Computed values

We ran PBEsol+D3 on In2Te2S in Cm, no. 8 (remark: doubtful: it includes the strain energy of another functional's geometry) and found that its In2Te3–In2S3 mixing energy (Imm2 endmembers as reference) is 25.05 meV/atom.